[LAK on r²SCAN geometries] bismuth-doped 4H-SiC (P6_3mc) with [Bi_Si] = 7.6×10²⁰ cm⁻³ (1.56% of that sublattice), periodically repeated neutral dopants, k site coordinated by 4 C, r2SCAN lattice constants of the pristine host, site symmetry 3m, no SOC (remark: not checked against measurements; another form is close in energy, and other methods may prefer it): calculated mean energy of the majority-spin Bi s level in the gap (above the valence band edge) = 2.78 eV, calculated bottom of the majority-spin Bi s level in the gap (above the valence band edge) = 2.42 eV, calculated top of the majority-spin Bi s level in the gap (above the valence band edge) = 2.97 eV, filling of the majority-spin Bi s level in the gap = 76 %, share on Bi of the majority-spin Bi s level in the gap = 31 %